clean (0001) facet of Ru, tris(acetylacetonato)ruthenium adsorbed on a full inhibitor layer of butanethiol (bound by BuSH → C4H9S* + ½ H2; 5.7 per nm²), 1.57 nm² cell, gas at 10 Pa; transition-state theory on optB88-vdW//r²SCAN+rVV10 (remark: not checked against measurements; with estimated vibrations); log10 of the equilibrium fractional coverage by the intact molecule at 250 °C, ignoring reactions: -6.6
amorphous HfO2 with 6.7 OH per nm², reaction Hf(NEtMe)4 → Hf(NEtMe)3* + NEtMe* (Hf(NEtMe)4 = tetrakis(ethylmethylamido)hafnium), 1.19 nm² cell; r²SCAN+rVV10 (remark: one patch of a glass that a learned potential made); r(Hf–O) for the bond formed, product structure: 2.32 Å; r(N–Hf) for the bond formed, product structure: 2.15 Å
amorphous SiO2 film surface with an areal OH density of 4.1/nm², (1,3-cyclohexadiene)(methylcyclopentadienyl)iridium adsorbed, 1.45 nm² cell; transition-state theory on ωB97M-V//r²SCAN+rVV10 (remark: not checked against measurements; one patch of a glass that a learned potential made; the slab has a lower form); Ea(molecular desorption, 250 °C) in the Arrhenius rate law: 1.04 eV; log10(k_des/s⁻¹) for molecular desorption at 150 °C: 5.5; log10(k_des/s⁻¹) for molecular desorption at 250 °C: 7.9; log10(k_des/s⁻¹) for molecular desorption at 350 °C: 9.5; log10(k_des/s⁻¹) for molecular desorption at 450 °C: 10.6
clean TiN(100) surface, reaction [C2H5O]* + HfCl4 → Cl* + [C2H5O]HfCl3 at a full inhibitor layer of ethanol (bound by EtOH → C2H5O* + ½ H2; 6.7 per nm²), less one molecule per cell,, 1.78 nm² cell, gas at 10 Pa; transition-state theory on r²SCAN+rVV10 (remark: not checked against measurements; from a constrained structure, not a true saddle; in the adsorbed product the ligand only bridges to the surface; the constraint may raise the top; the products lie above the transition state; with estimated vibrations); log10 of the net rate per site in s⁻¹ at 150 °C, ignoring competing reactions: 2.4; log10 of the net rate per site in s⁻¹ at 250 °C, ignoring competing reactions: 1.7; log10 of the net rate per site in s⁻¹ at 350 °C, ignoring competing reactions: 1.3
clean (111) facet of Cu, reaction [C2H4S2]H* + Ru(EtCp)2 → [C2H4S2]Ru(EtCp)* + EtCpH (Ru(EtCp)2 = bis(ethylcyclopentadienyl)ruthenium) at a full inhibitor layer of 1,2-ethanedithiol (bound by ethanedithiol → C2H5S2* + ½ H2; 6.1 per nm²), 1.48 nm² cell; optB88-vdW//r²SCAN+rVV10 (remark: not checked against measurements); ETS relative to the separated reactants: 0.77 eV; ΔE‡ (from the adsorbed state): 1.65 eV; energy change of reaction from isolated reactants to adsorbed products: -0.43 eV; reaction energy including product desorption, relative to the separated reactants: 1.05 eV
clean (110) facet of W, reaction SiH3(NiPr2) → SiH3* + NiPr2* (SiH3(NiPr2) = (diisopropylamino)silane) at a full inhibitor layer of butanethiol (bound by BuSH → C4H9S* + ½ H2; 6.1 per nm²), less one molecule per cell,, 1.48 nm² cell; optB88-vdW//r²SCAN+rVV10 (remark: not checked against measurements; from a constrained structure, not a true saddle; the reference layer relaxed to a lower form); ETS relative to the separated reactants: 3.82 eV; ΔE‡ (from the adsorbed state): 4.50 eV; change in transition-state energy on inhibition, inhibited minus uninhibited, most favourable site on each surface: 6.23 eV
distorted bare cubic TaN(100) surface, reaction pyridine → C5H4N* + H* (by C-H scission, on the surface's metal atoms), 1.54 nm² cell; optB88-vdW//r²SCAN+rVV10 (remark: not checked against measurements; a structure isn't fully relaxed; its electronic state is in doubt; the ideal slab's distortion is peculiar to this cell); adsorbed-product state energy with respect to the isolated reactants (with annealing of the surface): -2.42 eV